chalcopyrite copper gallium ditelluride, temperature: 300, carriers: holes, doping: 19 | r2SCAN meta-GGA | hole drift mobility along the second-best axis at room temperature from AMSET: 256 cm2/V·s | ratio of POP to total scattering rate for holes in the pristine crystal at room temperature: 90 % | Fröhlich scattering rate for holes in the pristine material at room temperature: 14.3 per ps | hole mobility at p = 10¹⁹ cm⁻³ and 300 K (AMSET): 189 cm2/V·s | AMSET electrical conductivity at room temperature for a hole concentration of 10¹⁹ cm⁻³: 302 S/cm | maximum p-type power factor along the best axis at room temperature from AMSET: 25.6 μW/(cm K²)